{"compound": "rhombohedral As", "system": "+1.2% isotropic strain within the (0001) plane", "experiment": "unstrained As (R-3m): highest zone-centre phonon 257 cm⁻¹ (A1g mode, crystalline As, Raman spectroscopy)", "method": "rev-vdW-DF2", "remark": "without LO-TO splitting", "highest Γ-point phonon frequency [cm⁻¹]": 231}
{"compound": "CaGeTe2", "space_group": "P4/mmm", "method": "PET-MAD-S 1.6 (machine-learned potential)", "remark": "without LO-TO splitting", "highest Γ-point phonon frequency [cm⁻¹]": 197}
{"compound": "MgCu2-type YNi2", "method": "hybrid DFT (HSE06)", "remark": "without LO-TO splitting", "highest Γ-point phonon frequency [cm⁻¹]": 258}
{"compound": "tetragonal Mo-Fe-Al compound Mo2Fe3Al", "space_group": "P4/mmm", "method": "PET-OMat-S (machine-learned potential)", "remark": "without LO-TO splitting", "highest Γ-point phonon frequency [cm⁻¹]": 340}
{"compound": "tetragonal GeCO4", "space_group": "I-4", "method": "MACE-MPA-0 (machine-learned potential)", "remark": "without LO-TO splitting", "highest Γ-point phonon frequency [cm⁻¹]": 929}
{"compound": "cubic La-Fe-In compound La3FeIn", "space_group": "Pm-3m", "method": "PET-OMat-S (machine-learned potential)", "remark": "without LO-TO splitting", "highest Γ-point phonon frequency [cm⁻¹]": 100}
{"compound": "CsHgCl3", "space_group": "Pm-3m", "system": "on the lattice of CsPbCl3", "method": "DFT (PBEsol)", "remark": "without LO-TO splitting", "highest Γ-point phonon frequency [cm⁻¹]": 111}
{"compound": "orthorhombic Mn-Fe compound Mn5Fe3", "space_group": "Cmmm", "method": "DFT (PBEsol)", "remark": "doubtful; without LO-TO splitting", "highest Γ-point phonon frequency [cm⁻¹]": 269}
{"compound": "cubic barium titanium oxide Ba6TiO8", "space_group": "Fm-3m", "method": "DFT (PBEsol)", "remark": "without LO-TO splitting", "highest Γ-point phonon frequency [cm⁻¹]": 514}
{"compound": "U2Ru3Al", "space_group": "P63/mmc", "method": "DFT (PBEsol)", "remark": "without LO-TO splitting", "highest Γ-point phonon frequency [cm⁻¹]": 443}
{"compound": "trigonal barium manganese iron oxide Ba3Mn2FeO9", "space_group": "P3m1", "method": "MACE-MPA-0 (machine-learned potential)", "remark": "doubtful; without LO-TO splitting", "highest Γ-point phonon frequency [cm⁻¹]": 404}
{"compound": "triclinic C18H10Cl2O2S2", "space_group": "P-1", "system": "-3.6% strain along the [100] axis, no transverse cell relaxation", "method": "PET-MAD-S 1.6+D3(BJ) (machine-learned potential)", "remark": "without LO-TO splitting", "highest Γ-point phonon frequency [cm⁻¹]": 3204}
{"compound": "rhombohedral NaIBr2", "space_group": "R-3m", "method": "PET-OMat-S (machine-learned potential)", "remark": "without LO-TO splitting", "highest Γ-point phonon frequency [cm⁻¹]": 160}
{"compound": "ZrCdMg2", "space_group": "P4/mmm", "method": "DFT (r2SCAN)", "remark": "without LO-TO splitting", "highest Γ-point phonon frequency [cm⁻¹]": 276}
{"compound": "Sr3ZrTi2O9", "space_group": "P-3m1", "method": "SevenNet-l3i5 (machine-learned potential)", "remark": "without LO-TO splitting", "highest Γ-point phonon frequency [cm⁻¹]": 824}
{"compound": "orthorhombic barium gallium copper sulfide BaGaCuS3", "space_group": "Cmcm", "method": "PET-MAD-S 1.6 (machine-learned potential)", "remark": "without LO-TO splitting", "highest Γ-point phonon frequency [cm⁻¹]": 306}
{"compound": "tetragonal Sc-Hf-Cd compound Sc4HfCd5", "space_group": "P4/mmm", "method": "DFT (PBEsol)", "remark": "without LO-TO splitting", "highest Γ-point phonon frequency [cm⁻¹]": 199}
{"compound": "tetragonal Fe-Al compound FeAl4", "space_group": "I4/m", "method": "PET-OMat-S (machine-learned potential)", "remark": "without LO-TO splitting", "highest Γ-point phonon frequency [cm⁻¹]": 389}
{"compound": "orthorhombic Mo-Co-Al compound Mo2Co3Al", "space_group": "Cmmm", "method": "MACE-MPA-0 (machine-learned potential)", "remark": "without LO-TO splitting", "highest Γ-point phonon frequency [cm⁻¹]": 384}
{"compound": "hexagonal uranium iridium boride UIr3B2", "space_group": "P6/mmm", "method": "DFT (r2SCAN)", "remark": "doubtful; without LO-TO splitting", "highest Γ-point phonon frequency [cm⁻¹]": 624}
{"compound": "orthorhombic strontium gadolinium nickel oxide SrGd2NiO5", "space_group": "Immm", "method": "PET-OMat-S (machine-learned potential)", "remark": "without LO-TO splitting", "highest Γ-point phonon frequency [cm⁻¹]": 758}
{"compound": "rhombohedral Ru-Co-Ag compound Ru2Co4Ag", "space_group": "R3m", "method": "MACE-MPA-0 (machine-learned potential)", "remark": "without LO-TO splitting", "highest Γ-point phonon frequency [cm⁻¹]": 218}
{"compound": "orthorhombic Hg3ZnSTeSe2", "space_group": "Amm2", "method": "PET-OMAD-S (machine-learned potential)", "remark": "without LO-TO splitting", "highest Γ-point phonon frequency [cm⁻¹]": 232}
{"compound": "tetragonal Ir-Pt-Ni compound IrPt4Ni3", "space_group": "I4/mmm", "method": "MACE-MPA-0 (machine-learned potential)", "remark": "without LO-TO splitting", "highest Γ-point phonon frequency [cm⁻¹]": 222}